Computed values

## Sb2Se2Te [R3m], under uniaxial strain of -2% in the [0001] direction
optB86b-vdW results
energy difference ΔE with respect to the unstrained lattice: 1.294 meV/atom
uniaxial stress (+ tensile, − compressive): -0.705 GPa

## Ti3C2Ge [P63/mmc], +1.6% biaxial strain in the (0001) plane, other dimensions held
SevenNet-l3i5 (machine-learned potential) results
energy difference ΔE with respect to the unstrained lattice: 7.810 meV/atom
average of the two in-plane principal stresses (tension taken as positive): 6.079 GPa

## BiSbOS2 [P4/nmm], +3% equibiaxial strain in (001)
LDA results
energy difference ΔE with respect to the unstrained lattice: 21.49 meV/atom
average of the two in-plane principal stresses (tension taken as positive): 5.519 GPa

## CsBrF2 [R-3m], +0.75% equibiaxial strain in (0001)
vdW-DF-C09 results
energy difference ΔE with respect to the unstrained lattice: 0.282 meV/atom
average of the two in-plane principal stresses (tension taken as positive): 0.264 GPa

## CdZn4Se5 [R3m], -2.25% biaxial strain in the (0001) plane
PET-MAD-S 1.6 (machine-learned potential) results
energy difference ΔE with respect to the unstrained lattice: 8.617 meV/atom
average of the two in-plane principal stresses (tension taken as positive): -2.673 GPa

## C38-type manganese aluminum germanide, +2% (110) biaxial strain, out-of-plane dimension fixed
HSE12 results
remark: doubtful
energy difference ΔE with respect to the unstrained lattice: 6.667 meV/atom
average of the two in-plane principal stresses (tension taken as positive): 1.821 GPa

## ordered In0.25Ga0.5Al0.25P [P-42m], +1% (001) biaxial strain, out-of-plane dimension fixed
PBEsol results
energy difference ΔE with respect to the unstrained lattice: 2.060 meV/atom
average of the two in-plane principal stresses (tension taken as positive): 1.712 GPa

## ordered Ga0.2Al0.8P0.4As0.6 [I-4m2], under uniaxial strain of -1.5% in the [110] direction
PET-OMat-S (machine-learned potential) results
energy difference ΔE with respect to the unstrained lattice: 1.127 meV/atom
uniaxial stress (+ tensile, − compressive): -1.094 GPa

## Al4NPAs2 [P-42m], +1% equibiaxial strain in (001)
r2SCAN results
energy difference ΔE with respect to the unstrained lattice: 1.775 meV/atom
average of the two in-plane principal stresses (tension taken as positive): 1.526 GPa

## Ga2AlB3N2P4 [Cm], +0.75% equibiaxial strain in (001)
r2SCAN results
energy difference ΔE with respect to the unstrained lattice: 1.337 meV/atom
average of the two in-plane principal stresses (tension taken as positive): 2.147 GPa

## K2TlVSe4 [I-42m], -1% uniaxial strain along [001]
r2SCAN results
energy difference ΔE with respect to the unstrained lattice: 0.502 meV/atom
uniaxial stress (+ tensile, − compressive): -0.530 GPa

## Mg2Cd3Se5 [I-4m2], +1% biaxial strain in the (001) plane
PBEsol+D3 results
energy difference ΔE with respect to the unstrained lattice: 0.599 meV/atom
average of the two in-plane principal stresses (tension taken as positive): 0.350 GPa